DFT-r2SCAN run on NbV2C (space group Cmcm), W substituting for V, 1 in 12 finished: density of electronic states g(E) within roughly 0.4 eV on either side of the Fermi level = 0.440 states/eV per atom
HSE12 run on hexagonal CaAu₆Zn₆ (space group No. 191), neutral nitrogen interstitial defect, 39 atoms per supercell finished: density of electronic states g(E) within roughly 0.4 eV on either side of the Fermi level = 0.256 states/eV per atom
DFT-PBEsol run on tetragonal WMoRhAl₅ (space group No. 123), zinc dopant on an aluminum site (next to 6 Al, 2 Mo, 2 Rh and 2 W), 1/20 substitution finished: density of electronic states g(E) within roughly 0.4 eV on either side of the Fermi level = 0.671 states/eV per atom
DFT-r2SCAN run on tetragonal NbMnRh₆ (space group No. 123), neutral rhodium-on-manganese antisite defect, 32 atoms per supercell finished: density of electronic states g(E) within roughly 0.4 eV on either side of the Fermi level = 0.883 states/eV per atom, near-E_F spin polarization = 11.57 %, total spin magnetic moment of the cell = 12.83 μB, max. atomic spin moment m_s = 4.014 μB
OFR2 run on monoclinic Li₈Pb₃ (space group No. 12), cadmium dopant on a lead site (14-fold site), 1/9 substitution finished: density of electronic states g(E) within roughly 0.4 eV on either side of the Fermi level = 0.264 states/eV per atom
DFT-r2SCAN run on tetragonal ordered Hf₀.₂Zr₀.₆Ti₀.₂N (space group No. 107), fluorine dopant on a nitrogen site (next to 4 Hf and 2 Zr), 1/25 substitution finished: density of electronic states g(E) within roughly 0.4 eV on either side of the Fermi level = 0.369 states/eV per atom
DFT-r2SCAN run on rhombohedral CrSnO₂ (space group No. 166) finished: density of electronic states g(E) within roughly 0.4 eV on either side of the Fermi level = 0.116 states/eV per atom, near-E_F spin polarization = -0.26 %, max. atomic spin moment m_s = 2.631 μB
DFT-r2SCAN run on monoclinic ZrCu₇Al₅ (space group No. 5), neutral aluminum vacancy (next to 6 Al, 7 Cu and 1 Zr), 26 atoms per supercell finished: density of electronic states g(E) within roughly 0.4 eV on either side of the Fermi level = 0.355 states/eV per atom
HSE03 run on cubic K₂HfTaO₆ (space group No. 225), neutral hafnium vacancy, 40 atoms per supercell finished: density of electronic states g(E) within roughly 0.4 eV on either side of the Fermi level = 0.644 states/eV per atom
r²SCAN+D3(BJ)-ATM run on TiNbV (space group P4/nmm) finished: density of electronic states g(E) within roughly 0.4 eV on either side of the Fermi level = 1.341 states/eV per atom
r²SCAN+rVV10 run on NbW3S4Te4 (space group Pm) finished: density of electronic states g(E) within roughly 0.4 eV on either side of the Fermi level = 0.372 states/eV per atom
DFT-r2SCAN run on ZrNb5Au2 (space group P-4m2) finished: density of electronic states g(E) within roughly 0.4 eV on either side of the Fermi level = 1.021 states/eV per atom, formation energy referenced to the Pm3̄n phases of Nb₃Au and Zr₃Au = -0.142 meV atom⁻¹
vdW-DF run on MgScNi4 (space group F-43m) finished: density of electronic states g(E) within roughly 0.4 eV on either side of the Fermi level = 0.820 states/eV per atom
rev-vdW-DF2 run on cubic ordered Hf₀.₅Zr₀.₅Ni₂ (space group No. 216), neutral hafnium vacancy, 24 atoms per supercell finished: density of electronic states g(E) within roughly 0.4 eV on either side of the Fermi level = 0.859 states/eV per atom
DFT (LDA) run on monoclinic Mo₃Al₈ (space group No. 12) finished: density of electronic states g(E) within roughly 0.4 eV on either side of the Fermi level = 0.211 states/eV per atom
DFT-HSE06 run on V3Cr5 (space group P4/mmm) finished: density of electronic states g(E) within roughly 0.4 eV on either side of the Fermi level = 0.528 states/eV per atom